Simulation summary

At the BEEF-vdW on rescaled rev-vdW-DF2 geometries level, migration of the O atom from a deeper site toward the Si-terminated (021) surface of ZrSi2 (axes c < a < b, the most weakly bound atom of an adsorbed layer of 9.8 O atoms/nm² (6 per cell), with the others left on the surface, from its most stable site up to 2.58 Å deep to that on the surface) (remark: not checked against measurements; metastable, as a structure with a displaced host atom lies lower; magnetic, but relaxed without spin) shows an overall classical barrier height (ZPE excluded) of 0.29 eV.
At the BEEF-vdW on rescaled rev-vdW-DF2 geometries level, inward diffusion of C at the Al-terminated θ-CuAl2(001) surface (1.4 C atoms/nm², from its most stable site up to 2.15 Å deep to that 2.15 to 5 Å deep) (remark: not checked against measurements) shows an overall classical barrier height (ZPE excluded) of 0.45 eV.
According to r2SCAN+rVV10 on rescaled rev-vdW-DF2 geometries, outward migration of nitrogen at the Si/Ti-terminated (210) surface of TiSi (axes b < c < a, the most weakly bound atom of an adsorbed layer of 10.3 N atoms/nm² (10 per cell), with the others left on the surface, from its most stable site up to 2.15 Å deep to that on the surface) (remark: not checked against measurements; the layer reconstructs the surface, and other reconstructions may be lower) has an overall classical barrier height (ZPE excluded) of 2.01 eV.
According to HSE06-D3(BJ)//r2SCAN+rVV10, the ligand transfer F* + Zn(C2H5)2 → C2H5* + ZnF(C2H5), which hands C2H5 to a top Al atom (originally bonded to 2 O and 2 F) on fluorinated α-Al2O3(0001) with 10.2×10¹⁴ F/cm² (1.37 nm² slab cell) (remark: r2SCAN+rVV10 missed its lab check on barriers; a more strongly bound state lies off this path; the starting site has a lower form) has an effective barrier including desorption, defined as the largest rise from any state to a later state of 1.13 eV.
According to RPBE//r2SCAN+rVV10, the ligand transfer F* + Al(NMe2)3 → NMe2* + AlF(NMe2)2, which hands NMe2 to a top Zn atom (originally bonded to 4 F and 1 O) on fluorinated wurtzite ZnO(10-10), with 11.9 F per nm² (1.34 nm² cell) (remark: r2SCAN+rVV10 missed its lab check on barriers; a lower path may exist; a more strongly bound state lies off this path; its electronic state is in doubt; the surface is metastable, as it has a lower form) has an effective barrier including desorption, defined as the largest rise from any state to a later state of 1.14 eV.
According to r2SCAN+rVV10 on rescaled rev-vdW-DF2 geometries, inward hopping of C at the Mo (100) facet (C areal density 1.3 nm⁻², from the energetically preferred site in the top 2.15 Å to that 2.15–4.3 Å below the surface) (remark: the same calculation in rev-vdW-DF2 missed its lab check) has an overall classical barrier height (ZPE excluded) of 2.09 eV.
According to rev-vdW-DF2//r2SCAN+rVV10, the ligand transfer F* + TiCl4 → Cl* + TiFCl3, which hands Cl to a top Ga atom (originally bonded to 5 F) on amorphous form of GaF3 (1.39 nm² slab cell) (remark: r2SCAN+rVV10 missed its lab check on barriers; a higher saddle may lie on the way; a ligand has nearly transferred in the adsorbed state; a lower path may exist; a more strongly bound state lies off this path; one site of one small amorphous model; the barrier may be largely the molecule's release from another site; the saddle may be that of another motion) has an effective barrier including desorption, defined as the largest rise from any state to a later state of 0.46 eV.
At the r2SCAN+rVV10 on rescaled rev-vdW-DF2 geometries level, inward migration of oxygen at the Si/Ti-terminated (0001) surface of Ti5Si3 (O coverage 2.1 atoms/nm², from the most stable surface site to the most stable subsurface site up to 2.15 Å deep) (remark: not checked against measurements; the slab may have a lower magnetic state) shows an overall classical barrier height (ZPE excluded) of 1.28 eV.
At the RPBE//r2SCAN+rVV10 level, the ligand transfer F* + Ga(CH3)3 → CH3* + GaF(CH3)2, which hands CH3 to a top Hf atom (originally bonded to 5 F and 3 O) on fluorine-terminated m-HfO2(-111) with a F surface density of 18.3 nm⁻² (1.31 nm² slab cell) (remark: r2SCAN+rVV10 missed its lab check on barriers; a lower path may exist; a more strongly bound state lies off this path; the starting site has a lower form; the surface is metastable, as it has a lower form) shows an effective barrier including desorption, defined as the largest rise from any state to a later state of 1.15 eV.
According to r2SCAN+rVV10, the etch step *NiCl + *Cl → NiCl2(g) (the Ni is an adatom, and takes Cl from the terrace) on Ni(111) with 4.8 Cl per nm² on its terrace (0.83 nm² cell) (remark: not checked against measurements; another form of the site takes a further ligand with no barrier; the open-shell product is less sure; the saddle may be that of another motion) has an effective barrier including desorption, defined as the largest rise from any state to a later state of 2.82 eV.
According to r2SCAN+rVV10 on rescaled rev-vdW-DF2 geometries, inward hopping of O at the Ti (0001) facet (O areal density 1.9 nm⁻², from the energetically preferred site in the top 2.15 Å to that 2.15–4.3 Å below the surface) (remark: the same calculation in rev-vdW-DF2 missed its lab check; magnetic, but relaxed without spin; a lower route may have been missed) has an overall classical barrier height (ZPE excluded) of 1.61 eV.
At the RPBE on rescaled rev-vdW-DF2 geometries level, N migration toward the interior of ruthenium at its stepped (10-15) surface (N coverage 9.9 nm⁻² (10 per cell), least strongly bound atom, lowest-energy subsurface site at depth ≤ 2.15 Å → lowest-energy site at depth 2.15–4.3 Å, others stay on the surface) (remark: not checked against measurements) shows an overall classical barrier height (ZPE excluded) of 1.85 eV.
At the r2SCAN+rVV10 level, the reaction O-H* + Hf(NEtMe)4 → O-Hf(NEtMe)3* + HNEtMe (first ligand exchange) on hydroxylated β-Ga2O3(010) with 5.8 terminal and 5.8 bridging OH/nm² (in-plane supercell area 1.37 nm²) (remark: this method missed its lab check on barriers; a barrierless path may exist; a lower path may exist; the path ends above the lowest product, and the step's own rise may be far lower) shows an energetic span of the reaction path, desorption included (largest rise from any state to a later one) of 0.92 eV.
According to RPBE//r2SCAN+rVV10, the etch step (*Ge)SiH2(OH) + H(g) → *Ge• + SiH3(OH)(g) (H• breaking the last Si-Ge back bond, from the Si side) on Ge(111) terminated with one H per outermost Ge atom (1.25 nm² slab cell) (remark: r2SCAN+rVV10 missed its lab check on barriers; no saddle was found; semilocal DFT tends to lower or remove radicals' barriers) has an effective barrier including desorption, defined as the largest rise from any state to a later state of 0.06 eV.
According to RPBE on rescaled rev-vdW-DF2 geometries, migration of the F atom from a deeper site toward the Al-terminated (110) surface of Al3Ti (fluorine at 1.4 atoms per nm², moving from its lowest energy minimum at depths of 2.15 to 5 Å to its lowest at depths up to 2.15 Å) (remark: not checked against measurements) has an overall classical barrier height (ZPE excluded) of 0.01 eV.
According to r2SCAN+rVV10, the reaction O-H* + InMe2(dmp) → O-InMe(dmp)* + CH4 (first ligand exchange; dmp = 3-dimethylaminopropyl) on SiO2(101) (α-cristobalite, 4.9 single silanols/nm²) (A_cell = 1.63 nm²) (remark: this method missed its lab check on barriers; includes a rearrangement after desorption) has an overall barrier for reaction and desorption, taken as the largest uphill energy difference from any earlier to any later state of 0.65 eV.
According to RPBE//r2SCAN+rVV10, the ligand transfer F* + HCl → Cl* + HF, which hands Cl to the added Hf atom (originally bonded to 6 F) on HfF4(100) with a single extra HfF4 formula unit (1.52 nm² slab cell) (remark: r2SCAN+rVV10 missed its lab check on barriers; a more strongly bound state lies off this path) has an effective barrier including desorption, defined as the largest rise from any state to a later state of 0.43 eV.
At the RPBE//r2SCAN+rVV10 level, the ligand transfer Cl* + Sn(acac)2 → acac* + SnCl(acac), which hands acac to a top Ni atom (originally bonded to 5 Cl) on NiCl2(10-14) (1.44 nm² cell) (remark: r2SCAN+rVV10 missed its lab check on barriers; a higher saddle may lie on the way; a lower path may exist; crowded by its periodic images; no saddle was found; the barrier may be largely the molecule's release from another site) shows an effective barrier including desorption, defined as the largest rise from any state to a later state of 0.40 eV.
At the BEEF-vdW on rescaled rev-vdW-DF2 geometries level, outward diffusion of C at the Si-terminated MnP-type RhSi(011) surface (axes b < a < c, 1.3 C atoms/nm², from its most stable site 2.15 to 4.3 Å deep to that up to 2.15 Å deep) (remark: not checked against measurements; a whole plane shifted sideways, so it may depend on the slab's size) shows an overall classical barrier height (ZPE excluded) of 0.93 eV.
At the rev-vdW-DF2 level, inward hopping of N at the Rh (100) facet (θ_N = 10.4 nm⁻² (6 atoms/cell), least-bound adatom, IS: lowest on-surface minimum, FS: lowest subsurface minimum at depth ≤ 2.15 Å, rest of the adlayer still adsorbed) (remark: not checked against measurements; metastable, as a structure with two adatoms bonded lies lower; a lower route may have been missed) shows an overall classical barrier height (ZPE excluded) of 0.66 eV, a ΔZPE‡ of -0.01 eV and a frequency prefactor evaluated at 300 °C of 7.1e+12 s⁻¹.
According to rev-vdW-DF2//r2SCAN+rVV10, the etch step (*Si)(*SiH)2SiH + F2(g) → (*Si)(*SiH)2SiF + HF(g) (F2 replacing H) on Si(110) with a single hydrogen atom chemisorbed on each first-layer silicon atom (A_cell = 1.25 nm²) (remark: r2SCAN+rVV10 missed its lab check on barriers; a lower path may exist; for an etchant aimed at that atom, though a free one may go elsewhere; no saddle was found; the molecule's second half may instead land elsewhere or escape) has an overall reaction barrier, taken as the greatest climb from any state to a later one on the energy profile including desorption of 0.11 eV.
At the ωB97M-V//r2SCAN+rVV10 level, the ligand transfer F* + TiCl4 → Cl* + TiFCl3, which hands Cl to a top Al atom (originally bonded to 5 F) on (11-20) face of alpha-AlF3 (1.39 nm² slab cell) (remark: r2SCAN+rVV10 missed its lab check on barriers; a higher saddle may lie on the way; a lower path may exist; a more strongly bound state lies off this path) shows an effective barrier including desorption, defined as the largest rise from any state to a later state of 1.64 eV.
At the rev-vdW-DF2 level, N out-diffusion at the stepped Ir(211) surface (N coverage 9.6 nm⁻² (7 per cell), least strongly bound atom, lowest-energy site at depth 2.15–4.3 Å → lowest-energy subsurface site at depth ≤ 2.15 Å, others stay on the surface) (remark: not checked against measurements) shows an overall classical barrier height (ZPE excluded) of 1.45 eV, a ΔZPE‡ of -0.05 eV and a frequency prefactor evaluated at 300 °C of 1.1e+13 s⁻¹.
According to HSE06-D3(BJ)//r2SCAN+rVV10, the ligand transfer F* + GaCl3 → Cl* + GaFCl2, which hands Cl to a top La atom (originally bonded to 9 F) on LaF3(0001) (1.33 nm² slab cell) (remark: r2SCAN+rVV10 missed its lab check on barriers; a higher saddle may lie on the way; a lower path may exist; a more strongly bound state lies off this path) has an effective barrier including desorption, defined as the largest rise from any state to a later state of 1.95 eV.